Simulation summary

We ran r2SCAN meta-GGA on RbB4CN3 in Pccn and found that its mean atomic volume is 14.3 Å³ per atom.
We ran r2SCAN meta-GGA on CuScGaO4 in P2/m and found that its mean atomic volume is 11.1 Å³ per atom.
When Ti2TaPbC2 in P63/mmc is calculated with r2SCAN meta-GGA, the mean atomic volume is 14.0 Å³ per atom.
When Mg3In28CrN32 in P1 is calculated with r2SCAN meta-GGA, the mean atomic volume is 15.2 Å³ per atom.
We ran r2SCAN+rVV10 on NaMoSeS in P-1 and found that its mean atomic volume is 18.5 Å³ per atom.
When GdCu16Cd8Sn7Te23S8I in P1 is calculated with r2SCAN+rVV10, the mean atomic volume is 27.4 Å³ per atom.
We ran r2SCAN meta-GGA on Mg4BeGa4 in C2/m and found that its mean atomic volume is 18.1 Å³ per atom.
We ran r2SCAN+U on Ca3NiMnO6 in R-3c and found that its mean atomic volume is 11.5 Å³ per atom.
When Sc2CSe in P6_3/mmc is calculated with r2SCAN meta-GGA, the mean atomic volume is 16.4 Å³ per atom.
We ran r2SCAN+rVV10 on LaBiOS2 in R-3m and found that its mean atomic volume is 23.0 Å³ per atom.
When CsBa2Sr4Ca2H5S6 in I4/mmm is calculated with r2SCAN meta-GGA, the mean atomic volume is 24.4 Å³ per atom.
We ran vdW-DF3-opt2 on YGeTe in P-3m1 and found that its mean atomic volume is 28.2 Å³ per atom.
We ran r2SCAN meta-GGA on Zr3Ni in Pnma and found that its mean atomic volume is 20.1 Å³ per atom.
We ran LAK on Mg12Be12Al3Si22P47 in P1 and found that its mean atomic volume is 19.1 Å³ per atom.
When PrTh5H3Se10 in P21/m is calculated with r2SCAN meta-GGA, the mean atomic volume is 23.2 Å³ per atom.
We ran r2SCANh on Zn15Ti16RuO48 in R3 and found that its mean atomic volume is 10.2 Å³ per atom.